First-principles data

* bare WC(0001), ending in W versus methylated amorphous SiO2 (a model of SiOCH), with 2.8 Si-CH3 and 1.4 OH per nm², initial uptake of tricarbonyl(2,3-dimethylbutadiene)ruthenium with no inhibitor, precursor at 10 Pa: transition-state theory on optB88-vdW//r2SCAN+rVV10 (no better than guessing on published processes) (remark: r2SCAN+rVV10 missed its lab check on sticking probabilities; first steps on ideal surfaces, not a film's selectivity; one patch of a glass that a learned potential made; the slab may have a lower form; this approach missed its lab check on selectivity; uptake on SiOCH may be too low; uptake on WC(0001) may be too high) log10(rate on WC(0001) / rate on SiOCH) at 150 °C 10.5